- La-doped layered hexagonal Al0.67Sc0.33N (8.33% of cation sites, layers held flat), Al28Sc16La4N48 SQS supercell, one configuration, coherent with wurtzite (0001) at +3% biaxial strain: DFT (LDA) (remark: not checked against measurements) relative energy with respect to the wurtzite film 110.6 meV per formula unit